{"compound": "Pb3O4", "space_group": "P42/mbc", "system": "Ge substituting for Pb (6-fold site), 1 in 12", "method": "r²SCAN+rVV10", "substitution energy [eV]": -2.23}
{"compound": "(010) Ba1 Bi1 Ge1 Pt2 surface", "space_group": "P21/m, No. 11", "system": "4.7 Å thin film", "method": "GGA-PBEsol", "density of states within about 0.2 eV of the Fermi level [states/eV per atom]": 0.556}
{"compound": "Al11 Ti4 Zn1", "space_group": "P4mm, No. 99", "system": "gallium substituting for aluminum (GaAl) (site 6 of 7), 4.55% Ga-doped", "method": "r²SCAN", "density of states within about 0.4 eV of the Fermi level [states/eV per atom]": 0.344}
{"compound": "Ni3 Pd1 Se6", "space_group": "R3, No. 146", "system": "neutral palladium on the nickel site (PdNi) (site 3 of 3), supercell of 30 atoms", "method": "BEEF-vdW", "density of states within about 0.4 eV of the Fermi level [states/eV per atom]": 0.577}
{"compound": "(010) Ba1 Mg1 Si1 surface", "space_group": "Pnma, No. 62", "system": "9.5 Å thin film", "method": "LDA", "remark": "doubtful: it includes the strain energy of another functional's geometry", "surface energy [J/m²]": 0.87}
{"compound": "Al1 Y4 Zn3", "space_group": "R-3m, No. 166", "system": "magnesium substituting for zinc (MgZn) (site 2 of 2), 16.7% Mg-doped", "method": "HSE", "density of states within about 0.4 eV of the Fermi level [states/eV per atom]": 0.578}
{"compound": "RbMgIrCl6", "space_group": "P312", "system": "neutral H interstitial, 27-atom cell", "method": "r²SCAN", "net spin moment of the cell [μB]": 1}
{"compound": "Mn1 Ni1 O6 Sc2", "space_group": "P21/c, No. 14", "system": "neutral vacant nickel site (VNi), supercell of 40 atoms", "method": "r²SCAN0", "remark": "not the ground state", "theoretical gap between filled and empty levels [eV]": 1.688, "net spin moment of the cell [μB]": 16, "largest spin moment on one atom [μB]": 2.911}
{"compound": "Ag1 Ga6 Sr1", "space_group": "P4/mmm, No. 123", "method": "r²SCAN", "density of states within about 0.4 eV of the Fermi level [states/eV per atom]": 0.263}
{"compound": "Mo2 S8 Ta1 V1", "space_group": "P-6m2, No. 187", "method": "r²SCAN+D3(BJ)", "density of states within about 0.4 eV of the Fermi level [states/eV per atom]": 0.217, "spin polarisation near the Fermi level [%]": -24.12, "largest spin moment on one atom [μB]": 1.098}
{"compound": "Cs2 H4 Pt1", "space_group": "P42/mnm, No. 136", "system": "neutral interstitial platinum (Pt(i)), supercell of 28 atoms", "method": "mBJ", "theoretical widest gap near the Fermi level [eV]": 2.673, "theoretical gap between filled and empty levels [eV]": 2.673}
{"compound": "(10-11) Fe2 Sb3 surface", "space_group": "R-3c, No. 167", "system": "10.4 Å thin film", "method": "HISS", "theoretical band gap [eV]": 0.00}
{"compound": "Pt4 Ti1", "system": "slab cut parallel to the (001) plane, thickness ≈ 14 Å, indices referred to the ordered cell", "method": "HISS+SOC", "theoretical band gap [eV]": 0.00}
{"compound": "U2Rh2In", "space_group": "P4/mbm", "system": "(100) surface, 7.5 Å film", "method": "GGA-PBEsol", "density of states within about 0.2 eV of the Fermi level [states/eV per atom]": 2.312, "spin polarisation near the Fermi level [%]": 69.27, "largest spin moment on one atom [μB]": 2.079}
{"compound": "B1 Cr1 F6 Tl1", "space_group": "P1, No. 1", "method": "r²SCAN", "largest spin moment on one atom [μB]": 3.702, "median energy of the optical transitions [eV]": 9.268}
{"compound": "Ge3 Sn2", "space_group": "C2/m, No. 12", "system": "neutral lithium interstitial defect (Li(i)), supercell of 30 atoms", "method": "HSE", "density of states within about 0.4 eV of the Fermi level [states/eV per atom]": 0.189}